First-principles data

Calculations on the recoil ejection of HfF from the surface of rearranged form of amorphous HfO2 with F, then modified (added HF: 1.7 per nm²) (centre-of-mass kick of 12.23 eV on HfF along the outward normal, anchored by 4 Hf-F and 1 Hf-O bonds, Hf lying 1.84 Å under the highest atom, 1.19 nm² cell, 0 K, one trajectory) with r2SCAN molecular dynamics (remark: may be off, as the trajectory didn't conserve energy well; a learned potential made the glass) yield a gain in potential energy (at 191.8 fs) of 7.42 eV, a gain in potential energy (at 250.3 fs) of 8.20 eV, a gain in potential energy (at 305.8 fs) of 8.47 eV and a gain in potential energy (at 368.8 fs) of 8.36 eV.